Calculated properties

AgCuInF6 (C2/c); r²SCAN+U; electrons per atom (filled shells, Ag 4d): 9.9; band centre from the valence band top (filled shells, Ag 4d): -0.73 eV; electrons per atom (filled shells, Cu 3d): 9.1; band centre from the valence band top (filled shells, Cu 3d): -4.24 eV; electrons per atom (filled shells, In 5s): 0.4; band centre from the valence band top (filled shells, In 5s): -6.72 eV
ScNiRhAl (F-43m); r2SCAN meta-GGA; electrons per atom (filled shells, Sc 3d): 1.9; band centre from the Fermi level (filled shells, Sc 3d): -2.80 eV; electrons per atom (filled shells, Ni 3d): 8.9; band centre from the Fermi level (filled shells, Ni 3d): -2.13 eV; electrons per atom (filled shells, Rh 4d): 8.4; band centre from the Fermi level (filled shells, Rh 4d): -3.07 eV
Cs3TbF6 (Fm-3m); r2SCAN meta-GGA; electrons per atom (filled shells, Cs 5p): 5.9; band centre from the valence band top (filled shells, Cs 5p): -5.10 eV; electrons per atom (filled shells, Tb 5d): 1.1; band centre from the valence band top (filled shells, Tb 5d): -1.39 eV; electrons per atom (filled shells, F 2p): 5.7; band centre from the valence band top (filled shells, F 2p): -0.81 eV
NiPt6Zn (P4/mmm); r2SCAN meta-GGA; electrons per atom (filled shells, Ni 3d): 8.7; band centre from the Fermi level (filled shells, Ni 3d): -2.03 eV; electrons per atom (filled shells, Pt 5d): 9.0; band centre from the Fermi level (filled shells, Pt 5d): -3.52 eV; electrons per atom (filled shells, Zn 3d): 10; band centre from the Fermi level (filled shells, Zn 3d): -7.29 eV
MgRh6In5 (Cmmm); r2SCAN meta-GGA; electrons per atom (filled shells, Rh 4d): 8.5; band centre from the Fermi level (filled shells, Rh 4d): -2.51 eV; electrons per atom (filled shells, In 5s): 1.0; band centre from the Fermi level (filled shells, In 5s): -6.93 eV; electrons per atom (filled shells, In 5p): 2.1; band centre from the Fermi level (filled shells, In 5p): -4.08 eV
LiTl4Np3Te8 (R-3m); r²SCAN+rVV10; electrons per atom (filled shells, Tl 6s): 1.9; band centre from the Fermi level (filled shells, Tl 6s): -4.63 eV; electrons per atom (filled shells, Tl 6p): 1.1; electrons per atom (filled shells, Np 6d): 2.2; electrons per atom (filled shells, Np 5f): 4.1; band centre from the Fermi level (filled shells, Np 5f): -0.85 eV
YScIn2 (P4/mmm); r2SCAN meta-GGA; electrons per atom (filled shells, Y 4d): 2.3; band centre from the Fermi level (filled shells, Y 4d): -1.88 eV; electrons per atom (filled shells, Sc 3d): 1.8; band centre from the Fermi level (filled shells, Sc 3d): -1.36 eV; electrons per atom (filled shells, In 5s): 1.1; band centre from the Fermi level (filled shells, In 5s): -5.82 eV
La6ZnGa5 (Immm); r2SCAN meta-GGA; electrons per atom (filled shells, La 5d): 2.2; band centre from the Fermi level (filled shells, La 5d): -1.79 eV; electrons per atom (filled shells, La 4f): 0.2; band centre from the Fermi level (filled shells, La 4f): -0.92 eV; electrons per atom (filled shells, Zn 3d): 9.9; band centre from the Fermi level (filled shells, Zn 3d): -7.19 eV
Ca2Fe3Al9 (C2/c); r2SCAN meta-GGA; electrons per atom (filled shells, Fe 3d): 6.9; band centre from the Fermi level (filled shells, Fe 3d): -2.19 eV; electrons per atom (filled shells, Al 3p): 2.4; band centre from the Fermi level (filled shells, Al 3p): -3.21 eV
Sr2PtAgIn4 (Amm2); r2SCAN meta-GGA; electrons per atom (filled shells, In 5p): 2.4; band centre from the Fermi level (filled shells, In 5p): -2.54 eV
NaBeMnSe3 (Cmcm); r2SCAN meta-GGA; electrons per atom (filled shells, Mn 3d): 5.3; band centre from the Fermi level (filled shells, Mn 3d): -3.46 eV; electrons per atom (filled shells, Se 4p): 4.7; band centre from the Fermi level (filled shells, Se 4p): -2.95 eV
Ba10MgMn6O24F2 (P1); r²SCAN+U; electrons per atom (filled shells, F 2p): 5.8; band centre from the valence band top (filled shells, F 2p): -4.53 eV